Calculations on B2 YTl (no spin) with DFT-r2SCAN yield a ρ<sub>calc</sub> of 9.00 g/cm³, an E<sub>coh</sub> of 3.56 eV/atom and a N(E<sub>F</sub>) of 0.693 per eV per atom.
Calculations on orthorhombic Sr<sub>2</sub>Ga (Pnma) with r2SCAN+rVV10 yield a ρ<sub>calc</sub> of 3.45 g/cm³, a decomposition energy (negative if stable) of 8 meV/atom, an E<sub>coh</sub> of 2.64 eV/atom and a N(E<sub>F</sub>) of 0.46 per eV per atom.
Calculations on tetragonal In<sub>31</sub>RuO<sub>32</sub> (I4mm) with DFT-r2SCAN yield a volume per atom of 18.1 Å3/atom.
With DFT-r2SCAN, we obtain for CuHg2InS4 (Pmn21) a bulk modulus of 64 GPa.
With r2SCAN+rVV10, we obtain for Sb4Te3Se3 (Cm) a volume per atom of 30.1 Å3/atom.
Calculations on orthorhombic La<sub>3</sub>AlO<sub>6</sub> (Cmc2<sub>1</sub>) with an estimate of Ce³⁺'s light (r2SCAN+U ΔSCF and a learned potential's force constants, scaled to measurement) yield an estimated Ce³⁺ 5d→4f emission energy of 2.52 eV.
With DFT-PBEsol, we obtain for Sc16MnAl47 (I4/mmm) a rigidity modulus of 75 GPa and a Young modulus of 177 GPa.
With r2SCAN+rVV10, we obtain for triclinic Pb<sub>27</sub>Ti<sub>2</sub>IrO<sub>33</sub> (P1) an E<sub>form</sub> of -1.41 eV/atom.
Calculations on hexagonal Pt<sub>2</sub>Bi<sub>3</sub> (P6<sub>3</sub>/mmc) with DFT-r2SCAN yield a ρ<sub>calc</sub> of 13.52 g/cm³, a decomposition energy (negative if stable) of 72 meV/atom, an E<sub>coh</sub> of 3.85 eV/atom and a N(E<sub>F</sub>) of 0.45 per eV per atom.
With DFT-r2SCAN, we obtain for La2Pt4B (C2/m) a ρ<sub>calc</sub> of 13.39 g/cm³, a decomposition energy (negative if stable) of 136 meV/atom, an E<sub>coh</sub> of 6.19 eV/atom and a N(E<sub>F</sub>) of 0.54 per eV per atom.
Calculations on Li2CdSnS4 (Pmn21) with r2SCAN+rVV10 yield a ρ<sub>calc</sub> of 3.45 g/cm³, a decomposition energy (negative if stable) of -11 meV/atom and an E<sub>coh</sub> of 3.55 eV/atom.
With DFT-HSE06, we obtain for orthorhombic Nd<sub>3</sub>FeO<sub>6</sub> (Cmc2<sub>1</sub>) (remark: 4f levels left out) a calculated direct band gap of 4.74 eV.